According to r²SCAN, Fe$_5$CoB$_2$ [Pmmm, #47] has a highest magnetic moment on any atom of 3.00 Bohr magnetons, a magnetisation μ$_{0M}$ of 2.13 T, an unsigned degree of spin polarisation at E$_F$ of 9 % and a magnetic energy difference ΔE = E$_{other}$ − E$_{FM}$ (lowest-energy other order) of 21 meV per magnetic atom.
According to HSE, La$_2$(SO$_4$)(SeO$_3$)$_2$ [C2/c, #15] has a theoretical smallest direct gap of 5.84 eV.
According to r²SCAN, NbV$_5$O$_{15}$ [Cm, #8] has a volume of 13.1 Å³/atom.
According to r²SCAN, CsRbAu2 [Fm-3m] has a magnetization M of 0.00 μ_B/atom.
At the r²SCAN level, MgCrTe$_2$ [P$\bar{3}$m1, #164] shows a ΔH$_f$ of -0.63 eV atom⁻¹.
At the Boltzmann equation in the hybrid HSE06 level, GdBiV2O8 [I-4m2] shows an off-diagonal share of the lattice thermal conductivity at 300 K in an HSE06 BTE calculation of 14.86 % and a HSE06 average phonon linewidth-to-frequency ratio at 300 K of 3.8 %.
According to r²SCAN, Li$_6$Ni$_3$In$_5$GaO$_{15}$ [C2/c, #15] has a volume of 10.1 Å³/atom.
According to r²SCAN+U, Cs$_2$NiGeO$_4$ [Pca2$_1$, #29] has a K$_0$ of 63 GPa.